Compound & Space group & System & Functional & Remark & Result \\
\hline
tetragonal BaK2O7Ta2 & I4/mmm & at 300 K & r2SCAN meta-GGA & - & heat-carrier mean free path (median) 14 nm; median group velocity of heat-carrying phonons 2.6 km s⁻¹; median phonon lifetime (heat-carrying modes) 5.3 ps \\
trigonal CuS2Sc & P3m1 & - & r2SCAN meta-GGA & signs depend on the cell's orientation & r33 (ionic) -0.54 pm/V; r51 (ionic) -0.32 pm/V; r22 (ionic) 0.58 pm/V; r13 (ionic) -0.94 pm/V \\
trigonal AlF6LiPd & P-31c & - & r2SCAN meta-GGA & - & rms atomic displacement of lithium per Cartesian direction at 0 K 0.084 Å; rms atomic displacement of palladium per Cartesian direction at 0 K 0.035 Å; rms atomic displacement of aluminum per Cartesian direction at 0 K 0.044 Å; rms atomic displacement of fluorine per Cartesian direction at 0 K 0.060 Å \\
cubic Ir3Mn & Pm-3m & - & DFT (PBEsol) & - & ρ(300 K) 19.0 μΩ·cm \\
orthorhombic BaCuS3Sm & Cmcm & - & r2SCAN meta-GGA & has imaginary modes & most negative vibrational frequency of the lattice -11 1/cm; highest phonon frequency ω_max 320 1/cm \\
BaGdFe2O5 & Pmma & - & r2SCAN+U & - & E_form -2.58 eV atom⁻¹ \\
Ag2CdSnSe2S2 & C2 & - & r2SCAN meta-GGA & - & rms displacement of S along one axis at 0 K 5.7 pm; rms displacement of S along one axis at room temperature 15.1 pm; rms displacement of Se along one axis at 0 K 4.9 pm; rms displacement of Se along one axis at room temperature 16.2 pm; rms displacement of Ag along one axis at 0 K 6.2 pm; rms displacement of Ag along one axis at room temperature 24.1 pm \\
monoclinic TiS3 (titanium trisulfide) & P21/m & conduction electrons & HSE06 with spin–orbit coupling & - & absolute Seebeck coefficient S(T = 600 K) at doping level N = 1e+18 cm⁻³ -602 μV K⁻¹; absolute Seebeck coefficient S(T = 600 K) at doping level N = 1e+19 cm⁻³ -404 μV K⁻¹; absolute Seebeck coefficient S(T = 600 K) at doping level N = 1e+20 cm⁻³ -213 μV K⁻¹; absolute Seebeck coefficient S(T = 600 K) at doping level N = 1e+21 cm⁻³ -71 μV K⁻¹ \\
tetragonal GeS2 (germanium disulfide) & I-42d & - & r2SCAN meta-GGA & - & average linear thermal expansion coefficient at 1000 K 12.5 ppm/°C \\
BaAl4S7 & Pmn21 & - & r2SCAN meta-GGA & - & elastic stiffness constant C11 59.1 GPa; elastic stiffness constant C12 22.1 GPa; elastic stiffness constant C13 17.3 GPa; elastic stiffness constant C22 73.0 GPa; elastic stiffness constant C23 15.2 GPa; elastic stiffness constant C33 77.8 GPa \\
Pd3P2S8 & P-3m1 & holes & r2SCAN with spin–orbit coupling & - & absolute Seebeck coefficient S(T = 900 K) at doping level N = 1e+18 cm⁻³ 753 μV K⁻¹; absolute Seebeck coefficient S(T = 900 K) at doping level N = 1e+19 cm⁻³ 556 μV K⁻¹; absolute Seebeck coefficient S(T = 900 K) at doping level N = 1e+20 cm⁻³ 360 μV K⁻¹; absolute Seebeck coefficient S(T = 900 K) at doping level N = 1e+21 cm⁻³ 177 μV K⁻¹ \\
orthorhombic Al2MnO8Te & Cmmm & at 300 K & r2SCAN+U & - & third-order force as a percentage of the second-order force for classical thermal displacements 11; four-phonon percentage of the total scattering rate of heat-carrying phonons 3; coherences' conductivity κC as a percentage of total lattice thermal conductivity 1 \\